DFT results

ordered MgS0.2Se0.8 [Immm], at a pressure of 8 GPa
functional: DFT (PBEsol)
min. optical phonon freq. at Γ (imag. as negative): 92.94 1/cm
lattice thermal conductivity (κ_xx + κ_yy + κ_zz)/3 at 300 K: 13.86 W m-1 K-1
mean phonon thermal conductivity κ_ph at 300 K, excluding phonon-isotope scattering: 14.37 W m-1 K-1

Al2NiMo [Fm-3m], +2% (001) biaxial strain
functional: hybrid DFT (HSE06)
min. optical phonon freq. at Γ (imag. as negative): 179.5 1/cm

GaCoMn2 [P4mm]
functional: hybrid DFT (HSE06)
remark: doubtful: it relaxed to a cell whose proportions differ from the given one's by over 8%
near-Fermi-level density of states (DOS, window half-width ≈ 0.2 eV): 0.263 states/eV per atom
spin polarization around the Fermi energy: -14.09 %
maximum local spin moment: 4.399 μ_B

Ba2InAl3 [Cm]
functional: DFT (PBEsol)
cell volume per atom: 27.3 Å³ per atom